DFT results

Formula	Space group	System	Theory	Theoretical lowest direct band-gap energy E_dir [eV]
trigonal SnTlRbF6 (11-20) surface	P3m1, no. 156	9.3 Å slab	hybrid DFT (HSE06)	6.215
rhombohedral GaInSeTe	R3m, no. 160	isolated sheet, layer count 1	r2SCAN+D3(BJ)	0.769
NaLuO2	I41/amd	-	DFT (PBE)	4.239
In4TeSeS2	Pm	sheet, 2 layers	r2SCAN+D4	1.317
monoclinic Ga2AlIn3P3As3 (010) surface	Cm, no. 8	6.1 Å slab	PBEsol+D3	0.475
monoclinic Al4PAs3 (010) surface	Cm, no. 8	8.0 Å slab	HSE06@PBE	2.218
BaPbS2	R-3m	(11-20) surface, 6.5 Å film	HSE06@PBE	1.243
orthorhombic InScN2	Pmmn, no. 59	-	DFT (r2SCAN)	2.384